PBEsol predicts that NiPt₅Mn₄ (space group P4/mmm, no. 123) (at 1.5 GPa) (remark: doubtful) has a net magnetic moment μ of 1.56 μB/atom.
r2SCAN gives GaLiY (space group C2/m, no. 12) a ΔHf of -0.45 eV per atom.
MACE-MPA-0 (machine-learned potential) gives SnZn₂As₃ (space group Cm, no. 8) a lowest optical phonon frequency at Γ (imaginary shown as negative) of 60.22 cm^-1.
r2SCAN predicts that In₃KRb₂Sb₂ (space group R3̄m, no. 166) has a computed bandgap energy of 0.00 eV.
HSE06 gives In₃HgZn₂Ba₆ (space group Immm, no. 71) (+6.75% shear strain between [010] and [100]) an electronic density of states near the Fermi level (within about 0.4 eV) of 0.678 states/eV per atom, a strain energy Es of 10.05 meV/atom and a τ_shear of 1.286 GPa.
rev-vdW-DF2 predicts that HgMgTe₂ (space group Pmn2₁, no. 31) (+1.5% uniaxial strain along [010]) has a computed bandgap energy of 0.48 eV.
WC predicts that RuMg₂H₆ (space group Fm3̄m, no. 225) (at 6 GPa) has a computed Eg^dir of 3.073 eV.
rSCAN gives RuNi3 (space group Pm-3m) an electronic density of states near the Fermi level (within about 0.2 eV) of 1.684 states/eV per atom.
PBEsol gives a sheet of AmOBr a net magnetic moment μ of 2.00 μB/atom.
PBEsol predicts that Co₂RuW₂Si₄ (space group P3m1, no. 156) has a lowest optical phonon frequency at Γ (imaginary shown as negative) of 84.85 cm^-1.
r2SCAN+SOC predicts that Ag9Zn (space group Pmmm) has a V/N of 16.9 Å^3/atom.
PBEsol gives PdNi₂Co (space group P4/mmm, no. 123) (-1% biaxial strain in the (001) plane) an εzz (z normal to the (001) plane) of 1.300 %.
HISS gives Ir₁₀VNb (space group C2/m, no. 12) (on the lattice of ZrNbIr10) a computed bandgap energy of 0.00 eV.
r2SCAN gives Ga₄Pt₂Mg₃ (space group C2/m, no. 12) a ΔHf of -0.60 eV per atom.
MVS gives Co₂C (space group Pnnm, no. 58) (-0.8% uniaxial strain along [001]) an electronic density of states near the Fermi level (within about 0.2 eV) of 0.947 states/eV per atom.
PBEsol gives Cu₄Ag₃Al (space group Pmm2, no. 25) an electronic density of states near the Fermi level (within about 0.2 eV) of 0.278 states/eV per atom.